{"formula": "Ca₂HfSe₄", "sg": "No. 139", "xc": "r²SCAN", "formation energy [eV atom⁻¹]": -1.69}
{"formula": "Pb₃Hg₃S₄Se₂", "sg": "No. 156", "xc": "r2SCAN+D3(BJ)", "remark": "doubtful: it includes the strain energy of another functional's geometry", "formation energy [eV atom⁻¹]": -0.36}
{"formula": "RbAuH₂I₄", "sg": "No. 23", "xc": "MACE-MPA-0 (machine-learned potential)", "formation energy [eV atom⁻¹]": -0.49}
{"formula": "Au₄Al₃", "sg": "No. 139", "xc": "TM", "formation energy [eV atom⁻¹]": -0.31}
{"formula": "LaGe₂NbO₈", "sg": "No. 119", "xc": "GGA-PBEsol", "formation energy [eV atom⁻¹]": -2.28}
{"formula": "MgScCu", "sg": "No. 189", "xc": "MACE-MPA-0 (machine-learned potential)", "formation energy [eV atom⁻¹]": -0.17}
{"formula": "SnSe₂", "sg": "No. 227", "xc": "SCAN", "remark": "doubtful: it includes the strain energy of another functional's geometry", "formation energy [eV atom⁻¹]": -0.33, "expt.": "SnSe2 (P-3m1): formation enthalpy = -124.7 kJ/mol (298 K)"}
{"formula": "V₄C₃", "sg": "No. 65", "xc": "GGA-PBEsol", "formation energy [eV atom⁻¹]": -0.58}